DFT results

## Co (P6₃/mmc, No. 194), uniaxial tension along [2-1-10] superimposed on a constant hydrostatic pressure of 8 GPa, other stress components relaxed, stress and strain relative to the hydrostatic state
PBEsol results
transverse strain (perpendicular to the load and to [0001], at 1% tensile strain): -0.4 %
transverse strain (perpendicular to the load and to [0001], at 2.5% tensile strain): -1.1 %
transverse strain (perpendicular to the load and to [0001], at 5% tensile strain): -2.2 %
transverse strain (perpendicular to the load and to [0001], at 6.2% tensile strain): -2.8 %
transverse strain (perpendicular to the load and to [0001], at 7.5% tensile strain): -3.4 %
transverse strain (perpendicular to the load and to [0001], at 8.4% tensile strain): -3.8 %

## V_O(2H) in amorphous InGaZnO₄ obtained with a 3 K/ps quench
HISS results
remark: a learned potential made the glass; not checked against measurements; in r2SCAN it would probably ionise first at some sites
standard deviation over sites of the lowest single-hop barrier (charge 0, H moves among the metals): 0.39 eV
standard deviation over sites of the lowest single-hop barrier (charge 0, from two H on metals to one H on metal and a hydroxyl): 0.52 eV
standard deviation over sites of the lowest single-hop barrier (charge 0, from two H on metals to H2): 0.17 eV

## clean (110) surface of molybdenum, HfCl4 adsorbed on a full inhibitor layer of ethanol (bound by EtOH → C2H5O* + ½ H2; 5.9 per nm²), less one molecule per cell,, in-plane cell area 1.54 nm²
transition-state theory on optB88-vdW//r²SCAN+rVV10 results
remark: not checked against measurements; it binds more strongly between the inhibitors; its electronic state is in doubt; rates may be too high at low temperature; the reference layer relaxed to a lower form; with estimated vibrations
log10 of the rate constant of molecular desorption in s⁻¹ (150 °C): 12.1
log10 of the rate constant of molecular desorption in s⁻¹ (250 °C): 12.9

## amorphous Al2O3 with 7.2 OH per nm², reaction Ru(tmm)(CO)3 → Ru(tmm)(CO)2* + CO (Ru(tmm)(CO)3 = tricarbonyl(trimethylenemethane)ruthenium) at a full inhibitor layer of bis(dimethylamino)dimethylsilane (bound by SiMe2(NMe2)2 + H* → SiC4H12N* + C2H7N; 1.8 per nm²), less one molecule per cell,, 1.11 nm² cell
r²SCAN+rVV10 results
remark: not checked against measurements; one patch of a glass that a learned potential made; the slab has a lower form
reaction energy (from the separated reactants to the adsorbed products): 0.11 eV
reaction energy (from the separated reactants to the separated products): 0.46 eV

## clean (111) surface of copper, reaction MoCl5 → MoCl5* (between the inhibitors) at a full inhibitor layer of butanethiol (bound by BuSH → C4H9S* + ½ H2; 6.1 per nm²), less one molecule per cell,, A = 1.48 nm², P = 10 Pa
transition-state theory on optB88-vdW//r²SCAN+rVV10 results
remark: not checked against measurements; each molecule is taken to wait as the bound ion; from a constrained structure, not a true saddle; the adsorbed precursor is ionized, so this holds only at about one per cell; the top may be a constrained point on the way into the layer; with estimated vibrations
log10 of the rate constant of the reaction from the adsorbed state in s⁻¹ (400 °C): 7.9

## gas-phase reaction SiH(CH₃)₃ + CH₃OH → SiH(CH₃)₂(OCH₃) + CH₄
ωB97M-V//ωB97X-D3(BJ) results
reaction enthalpy at 298 K: -106.1 kJ/mol
Gibbs energy of reaction at 100 °C and 1 bar: -102.7 kJ/mol
Gibbs energy of reaction at 200 °C and 1 bar: -101.1 kJ/mol
Gibbs energy of reaction at 300 °C and 1 bar: -99.5 kJ/mol
Gibbs energy of reaction at 400 °C and 1 bar: -97.6 kJ/mol

## MgO (Fm-3m, No. 225), recoiling Mg atom, single 117 eV recoil event, 6 O nearest neighbours, 184-atom supercell at 0 K, initial velocity ~3° from [100] and 3° from the vector to one of those neighbours, aimed to miss the O atom 2.1 Å ahead by 0.1 Å
r²SCAN molecular dynamics results
time of the highest potential energy: 59.3 fs
distance of the struck atom from its site (at the highest potential energy): 3.38 Å
closest Mg-Mg approach in the cell: 1.46 Å
closest Mg-O approach in the cell: 0.87 Å
closest O-O approach in the cell: 1.18 Å

## dissociation of ScCl₃(OH₂) into ScCl₂(OH₂) and Cl in the gas phase
PBE0-D3(BJ)//ωB97X-D3(BJ) results
remark: not checked against measurements
bond dissociation energy at 0 K: 5.14 eV

## clean monoclinic HfO₂(-111), ordered monolayer of the thiol C11H22S (R-SH → RS* + H*, R = undec-10-enyl, H* on a surface anion), areal density 2.29 nm⁻², 1-molecule supercell
optB88-vdW on rev-vdW-DF2 geometries results
remark: not checked against measurements
reaction energy per molecule (from the uncoated surface and the gas, negative if favourable): -2.76 eV

## interstitial O at the coincidence interface of C54 TiSi2(001) with Ta-terminated WC-type TaN(0001), one solute atom per 1.38 nm², matched at 7:19 surface cells, rotated by 4.2°, TaN strained by -1.2% and -1.8%, with a the shortest axis and c the longest
PBEsol results
remark: the same calculation in r2SCAN missed its lab check; an idealized interface, with no sites tried inside the TaN; the conductor would break within itself first
Rice-Wang change in the work of separation per solute atom (negative if embrittling) (solute on the TaN fracture surface): -2.23 eV

## AlP (F-43m, No. 216), perfect screw dislocation, Burgers vector 1/2⟨110⟩, line along ⟨110⟩, core structure: shuffle set, in the middle of a six-membered ring, dipole array with cores 19 Å apart
r2SCAN results
remark: not checked against measurements
shortest Al-P bond (at the core): 2.30 Å
longest Al-P bond (at the core): 2.57 Å

## MoP (P-6m2), free-standing 0.84 nm thick (10-10) film, 6 atomic layers, unlike faces with the top one P-terminated, 300 K, current along [0001], by projection on atomic spheres
r2SCAN results
share of the ballistic conductance (layer 1 from the top, P): 3.8 %
share of the ballistic conductance (layer 2 from the top, Mo): 33.8 %
share of the ballistic conductance (layer 3 from the top, P): 2.0 %
share of the ballistic conductance (layer 4 from the top, Mo): 17.5 %
share of the ballistic conductance (layer 5 from the top, P): 2.1 %
share of the ballistic conductance (layer 6 from the top, Mo): 40.8 %

## NiCp2 adsorbed on bare W(110), intact molecule, surface coverage 0.88 nm^-2
rev-vdW-DF2 results
remark: partly dissociated, with a bond stretched by over 18%
shortest bond from adsorbate Ni to surface W: 2.40 Å

## Si(100)-(2×1), with one H on each dimer atom, reaction Si-H* + HfCp(NMe2)3 → Si-Hf(C5H5)(NMe2)2* + HNMe2 (HfCp(NMe2)3 = (cyclopentadienyl)tris(dimethylamido)hafnium), 1.18 nm² cell, gas at 10 Pa
transition-state theory on ωB97M-V//r²SCAN+rVV10 results
remark: r2SCAN+rVV10 missed its lab check on sticking probabilities
log10 of the net rate per site in s⁻¹, ignoring competing reactions (150 °C): -3.0
log10 of the net rate per site in s⁻¹, ignoring competing reactions (250 °C): -2.9
log10 of the net rate per site in s⁻¹, ignoring competing reactions (350 °C): -2.8
log10 of the net rate per site in s⁻¹, ignoring competing reactions (450 °C): -2.7

## Pt2Si (I4/mmm), Cl on Pt's site
RPBE results
remark: not checked against measurements
formation energy relative to that of Cl's most stable site (extreme Pt-rich limit, where a native defect costs no energy): 0.83 eV
formation energy relative to that of Cl's most stable site (extreme Si-rich limit, where a native defect costs no energy): 0.00 eV
formation energy relative to that of Cl's most stable site (chemical potentials midway between their two extremes): 0.00 eV

## pristine NiSi(010) in the Pnma setting with b as the smallest lattice parameter, O atom (in OH; bonded to H, and to Si of the surface; donating an H bond to O) of reacted EtCOOH (split into C3H5O (on Ni and Si) and OH (on Si)), surface coverage 0.89 nm⁻²
RPBE ΔSCF on r²SCAN+rVV10 geometries results
remark: its lab check passed, but had no case like this; the thin slab distorts; the surface is metastable, as it has a lower form; other products may be lower
core-level O 1s binding energy (from the Fermi level, calibrated to one measured line): 531.23 eV

## bare, unpassivated (101) surface of the anatase polymorph of TiO₂, Cl atom (in Cl2Hf; bonded to Hf, and to Ti of the surface) of the adsorbed product of the step HfCl3* → HfCl2* + Cl* (earlier: HfCl4 dissociates at its bond to Cl), surface coverage 0.86 nm⁻²
r²SCAN ΔSCF on r²SCAN+rVV10 geometries results
remark: its lab check passed, but had no case like this; the product may have lower forms
core-level Cl 2p3/2 binding energy (from the vacuum level of the adsorbate-free surface, calibrated to one measured line): 204.25 eV

## rutile-type TiO₂ with 1 Al and 1 Ta substituted on the Ti sublattice per 8-formula-unit cell, lowest-energy site configuration examined, film of (110) orientation biaxially strained to +2%, P1 space group, axes as in ideal rutile with b ≥ a
r²SCAN+rVV10 results
remark: not checked against measurements; for one orientation of the dopants
lattice constant a: 4.605 Å
lattice constant b: 4.606 Å
lattice constant c: 3.016 Å
volume per formula unit: 31.97 Å³
largest deviation of a cell angle from 90°: 2.0 degrees

## bare Ru(0001), reaction HfCp(NMe2)3 → C11H22HfN3* + H* (by C-H scission; HfCp(NMe2)3 = (cyclopentadienyl)tris(dimethylamido)hafnium) at a full inhibitor layer of ethanethiol (bound by EtSH → C2H5S* + ½ H2; 6.3 per nm²), 1.57 nm² cell
rev-vdW-DF2//r²SCAN+rVV10 results
remark: not checked against measurements; an unconfirmed saddle
transition-state energy (relative to the separated reactants): 2.36 eV
activation barrier (from the adsorbed state): 2.90 eV
shift of the transition-state energy by the inhibitor (inhibited less uninhibited surface, each at its best site): 4.69 eV

## Ca-Hf co-doped wurtzite GaN with 8.33% Ca and 8.33% Hf on the cation sites, (0001) film, biaxial strain ε = 0%, one quasi-random cation arrangement in a Ga₄₀Ca₄Hf₄N₄₈ cell
LDA results
remark: not checked against measurements
static permittivity perpendicular to c (at fixed strain): 10.55
static permittivity along c (at fixed strain): 12.56

## the gas-phase dissociative electron attachment e⁻ + Si(O)H(OH) → Si(O)H⁻ + OH
CCSD(T)//ωB97X-D3(BJ) results
remark: not checked against measurements
thermochemical threshold energy at 0 K: 3.41 eV

## short-circuited Fe(001)/BaTiO₃(001)/Fe(001) capacitor with a tetragonal P4mm film, 17 cation layers, BaO-terminated, bcc Fe strained to match the film, abrupt interfaces, single domain
PBEsol on r²SCAN+rVV10 geometries results
remark: not checked against measurements; sensitive to the k-mesh; carriers spilled into the film in r2SCAN+rVV10, so barriers and fields reflect a pinned band edge, not the interface
out-of-plane electric field in the film (negative if it opposes the polarization): -0.1 MV/cm

## amorphous ternary oxide containing indium and zinc in a mole ratio of 2 to 1, O atom (bonded to 4 In; 3.07 Å from the defect) at an O vacancy (charge +2; the missing O was bonded to 4 In; nearest metals In at 2.0 Å, In at 2.1 Å, In at 2.3 Å, In at 2.6 Å and In at 3.4 Å)
r2SCAN results
remark: not checked against measurements; a learned potential made the glass; without the cell's charged background, about 0.2 eV higher per unit of positive charge; with the core hole its sign may differ
initial-state O 1s binding-energy shift (relative to its element's mean in the defect-free film): -0.69 eV
initial-state O 1s binding-energy shift (relative to the same atom without the defect): -0.02 eV

## surface step SiCl₂I(ads) → SiCl₂(ads) + I(ads) on CsCl-structured RuSi(110) with mixed Ru/Si termination
harmonic transition-state theory on RPBE//rev-vdW-DF2 results
remark: the saddle has no imaginary mode on a rigid slab
log10 of the forward rate constant in s⁻¹ (200 °C): 9.0
log10 of the forward rate constant in s⁻¹ (300 °C): 9.7
log10 of the forward rate constant in s⁻¹ (400 °C): 10.2
log10 of the backward rate constant in s⁻¹ (300 °C, per site at unit coverages): 8.0